We ran r²SCAN on Ta5B3 (space group P2/m) and found that its magnetic moment is 0.0 μB per atom.

We ran HSE06 on CoO₂Tl (space group Cmc2₁) and found that its theoretical electronic band gap is 2.4 eV.

We ran r2SCAN+rVV10 on As₄BeCdSn₂ (space group I4̄2m) and found that its magnetic moment is 0.0 μB per atom.

When CdFe₄O₁₂V₂ (space group P1) is calculated with r2SCAN+U, the bulk modulus B is 101 GPa.